DFT results

Task: estimate the r2SCAN result for Mg4PbSiO8 (P3m1).
Answer: formation energy -2.50 eV/atom

Q: What does r2SCAN give for Mn4FeAl2O (P-3m1) (remark: doubtful)?
A: The formation energy is -0.46 eV/atom.